Zn3(OH)2F4 (space group Pnnm) by HSE06 -> computed lowest direct bandgap 5.46 eV, computed band gap with SOC 5.41 eV
Cs₂Fe₂P₃O₈F₇ (space group Aea2) by HSE06 -> computed lowest direct bandgap 4.21 eV
KRuBr6 (space group F-43m) by HSE06 -> computed lowest direct bandgap 0.70 eV
C10H12FeN6O2PdS4 (space group P-1) by HSE06 -> computed lowest direct bandgap 1.39 eV
AgPuS₂ (space group P2₁/m) by HSE06 -> computed lowest direct bandgap 2.60 eV
PmTiSbO₆ (space group P-31c) by r²SCAN (remark: 4f levels left out) -> computed lowest direct bandgap 3.60 eV, computed band gap with SOC 3.54 eV, computed minimum vertical band gap in the presence of SOC 3.59 eV
C₁₄H₁₁IN₂S (space group P-1) by HSE06 -> computed lowest direct bandgap 3.44 eV, computed band gap with SOC 3.37 eV, computed minimum vertical band gap in the presence of SOC 3.44 eV
Rb5NpO5 (space group C2/m) by HSE06 -> computed lowest direct bandgap 0.14 eV
KNa₂SbBr₆ (space group R3) by HSE06 -> computed lowest direct bandgap 4.02 eV, computed band gap with SOC 3.68 eV, computed minimum vertical band gap in the presence of SOC 3.68 eV
MgCdSe₂ (space group Pmn2₁) by r²SCAN+rVV10 -> computed lowest direct bandgap 1.52 eV
Cu₃RhO₆ (space group R3) by HSE06 -> computed lowest direct bandgap 1.23 eV
Zr3TiS8 (space group R-3m) by r²SCAN+rVV10 -> computed lowest direct bandgap 0.82 eV
AcGeF₇ (space group P2₁/m) by r²SCAN -> computed lowest direct bandgap 7.39 eV, computed band gap with SOC 7.37 eV
K2NaCu2Cl6 (space group C2/m) by HSE06 -> computed lowest direct bandgap 0.40 eV
C₁₂H₁₇NO₂S₄ (space group P-1) by HSE06 -> computed lowest direct bandgap 4.57 eV, computed band gap with SOC 4.50 eV
C₃H₇N₃O₅ (space group C2/c) by GW (G0W0@r²SCAN) -> computed lowest direct bandgap 8.59 eV, QP weight at the VBM 0.80, quasiparticle renormalization factor Z at the CBM 0.83